a threefold-coordinated Si atom with one dangling bond and three O neighbours, near the interface between SiO2 and Si0.5Ge0.5(001) strained to the Si lattice (3.6 Å into the amorphous SiO2 from interface 2, total charge 0, reaction: Si-H + NH3 → Si-NH2 + H2) was studied in r2SCAN + harmonic transition-state theory (remark: one path at one site in one model; the products have a lower arrangement; only H's modes are counted; no tunnelling; not checked against measurements), where its k_H/k_D for the reverse reaction at 125 °C equals 1.8 and its k_H/k_D for the reverse reaction at 400 °C equals 1.9.